Sc8C4Sb2AsP [Imm2]; OFR2 (remark: doubtful: it includes the strain energy of another functional's geometry); energy of mixing from Sc4C2SbAs and Sc4C2SbP in the P-6m2 structure 2.216 meV/atom